{"formula": "In4Te3N", "sg": "Pm-3m", "xc": "DFT (r2SCAN)", "remark": "doubtful: the cell and its end members may not have kept one structure", "mixing enthalpy with respect to Fm-3m InTe and Fm-3m InN [meV/atom]": 522.5}